compound & symmetry & system & theory & result \\
\hline
tetragonal BaTb2PdO5 & P4/mbm & at 300 K & r²SCAN & κ_ph ∥ a 3.0 W/m·K; b-axis lattice thermal conductivity 3.0 W/m·K; lattice thermal conductivity along the c axis 3.9 W/m·K \\
half-Heusler TbNiSb & - & at 300 K & r²SCAN & lattice thermal conductivity (k_L) 8.6 W/m·K; lattice contribution to thermal conductivity in the isotopically pure limit 8.8 W/m·K; lattice thermal conductivity at a grain size of 100 nm 6.1 W/m·K; phonon thermal diffusivity 4.5 mm²/s; volumetric heat capacity at constant volume 1.88 MJ/(m³ K); heat-capacity-weighted mean anharmonic linewidth relative to frequency (%) 1.1 \\